Calculated properties

With ωB97X-D3(BJ), we obtain for gaseous NO2⁺ (singlet, cation of: nitrogen dioxide) a center-to-ligand N-O separation of 1.112 Å and an oxygen–nitrogen–oxygen angle of 180 deg.
Calculations on gaseous NH2OH⁺ (doublet, cation of: hydroxylamine) with ωB97X-D3(BJ) yield a r(N-O) of 1.289 Å, an O–H bond length of 0.981 Å and a N–H bond length of 1.021 Å.
Calculations on the transition state of the gas-phase oxygen transfer Ru(chd)(CO)2 + N2O → RuO(chd)(CO)2 + N2 (singlet path; chd: 1,3-cyclohexadiene) with ωB97X-D3(BJ) yield a bond-breaking N···O distance of 1.58 Å, a N-O Mayer bond order (breaking bond) of 0.62, a d(Ru–O) of the forming bond of 2.01 Å and a MBO of the forming Ru–O bond of 0.66.
Calculations on gaseous NOI (name: iodooxonitrogen) with ωB97X-D3(BJ) yield a r(N-O) of 1.133 Å, a r(N-I) of 2.295 Å and an angle I-N-O of 115 deg.